Calculated properties

When tetragonal CaNi₂Sn₂ [I4/mmm, tetragonal] is calculated with DFT-r2SCAN, the interband ε2 (0.5 eV) is 43, the interband ε2 (0.75 eV) is 25, the interband ε2 (1 eV) is 13, the interband ε2 (1.25 eV) is 11, the interband ε2 (1.5 eV) is 8.3 and the interband ε2 (2 eV) is 8.7. When triclinic Ca₃Y₃N₅ [P1̄, triclinic] is calculated with DFT-r2SCAN, the shear modulus is 59.7 GPa, the Young's modulus is 147 GPa, the Poisson ratio is 0.23, the density is 4.08 g/cm³, the hydrostatic bulk modulus is 91.6 GPa and the universal anisotropy index is 0.29. We ran DFT-r2SCAN on orthorhombic MgIrGa [I2₁2₁2₁, orthorhombic] and found that its mean Bader charge (Mg) is 1.61 e, its mean Bader charge (Ir) is -1.74 e and its mean Bader charge (Ga) is 0.12 e. When monoclinic ordered Rb₀.₅Na₀.₅RuO₄ [P2/c, monoclinic] is calculated with DFT-r2SCAN, the distance to the next valence band of its spin is 0.00 eV. When tetragonal KPN₂ [I4̄2d, tetragonal] is calculated with DFT-r2SCAN, the nearest neighbours (P–N) is 1.63 Å and the nearest neighbours (K–N) is 2.75 Å. When rhombohedral NiPdTe₆ [R3̄, rhombohedral] is calculated with r2SCAN+rVV10, the mean Bader basin volume (Ni) is 12.7 Å³, the mean Bader basin volume (Pd) is 18.4 Å³ and the mean Bader basin volume (Te) is 27.7 Å³. We ran DFT-r2SCAN on tetragonal BaMn₂C₂ [I4/mmm, tetragonal] and found that its quadrupole coupling size (Mn) is 70.5 MHz, its highest NQR line (Mn) is 21.2 MHz, its field gradient Vzz (C) is 2.01 ×10²¹ V/m² and its field gradient's asymmetry (C) is 0.00. When trigonal CsTc(SO₄)₂ [P3̄, trigonal] is calculated with DFT-r2SCAN, the effective density of valence states at 300 K is 6.8e+20 per cm³ and the distance to the valence top of the other spin is 0.76 eV. When Rb2TlCu2Cl6 [P-1] is calculated with r2SCAN+rVV10, the net magnetic moment is 0.1 μB per atom. When orthorhombic Y₅Co₂Te₂ [Cmcm, orthorhombic] is calculated with r2SCAN+rVV10, the magnetisation is 0.011 T and the spin polarisation at Fermi level is -4 %. We ran DFT-r2SCAN on orthorhombic ordered ScSe₀.₂S₀.₈ [Immm, orthorhombic] and found that its wavelength (dip in reflectance) is 410 nm and its reflectance (dip in reflectance) is 2 %. When tetragonal FeNi₆Pt [P4/mmm, tetragonal] is calculated with DFT-r2SCAN, the net magnetic moment is 1.0 μB per atom.